Simulation summary

crystal	space group	method	lowest optical phonon at the zone centre (negative if imaginary) [cm⁻¹]
MoTa$_2$N$_3$	R32, #155	DFT-HSE06	182.4